With r²SCAN+rVV10 with HSE06 band edges, we obtain for P4/nmm LaOF(001) on I4/mmm Bi2O2Se(103), fit 2 a valence offset (film less substrate) of -1.52 eV and a conduction offset (film less substrate) of 3.93 eV.
With r²SCAN+rVV10, we obtain for α-Ti3AlC2(0001) grown on cubic Li3Sb(110), lattice match 2 a shortest distance across of 2.83 Å and an interface dipole of 1.45 eV.